DFT results

Within ωB97X-D3(BJ), gaseous Zr(allyl)Cl3 (name: (allyl)trichlorozirconium) is found to have a shortest Zr-C distance (center to ligand) of 2.336 Å, a longest Zr-C distance (center to ligand) of 2.464 Å, a shortest Zr-Cl distance (center to ligand) of 2.339 Å, a longest Zr-Cl distance (center to ligand) of 2.356 Å, a smallest Cl-Zr-Cl angle of 103 degrees and a largest Cl-Zr-Cl angle of 116 degrees.
gaseous ZrCpCl3⁺ (doublet, cation of: trichloro(cyclopentadienyl)zirconium) was studied in ωB97X-D3(BJ), where its shortest Zr-C distance (center to ligand) equals 2.572 Å, its longest Zr-C distance (center to ligand) equals 2.645 Å, its shortest Zr-Cl distance (center to ligand) equals 2.294 Å, its longest Zr-Cl distance (center to ligand) equals 2.299 Å, its smallest Cl-Zr-Cl angle equals 107 degrees and its largest Cl-Zr-Cl angle equals 112 degrees.
gaseous ZrCp(NH2)3⁺ (doublet, cation of: triamido(cyclopentadienyl)zirconium) was studied in ωB97X-D3(BJ), where its shortest Zr-C distance (center to ligand) equals 2.481 Å, its longest Zr-C distance (center to ligand) equals 2.516 Å, its shortest Zr-N distance (center to ligand) equals 2.014 Å, its longest Zr-N distance (center to ligand) equals 2.224 Å, its smallest Cp-Zr-N angle equals 100 degrees and its largest Cp-Zr-N angle equals 116 degrees.
Within ωB97X-D3(BJ), gaseous ZrCp(OH)2⁺ (singlet, cation of: (cyclopentadienyl)dihydroxozirconium) is found to have a shortest Zr-C distance (center to ligand) of 2.452 Å, a longest Zr-C distance (center to ligand) of 2.482 Å, a Zr-O distance (center to ligand) of 1.890 Å, a smallest Cp-Zr-O angle of 122 degrees, a largest Cp-Zr-O angle of 123 degrees and a O-Zr-O angle of 115 degrees.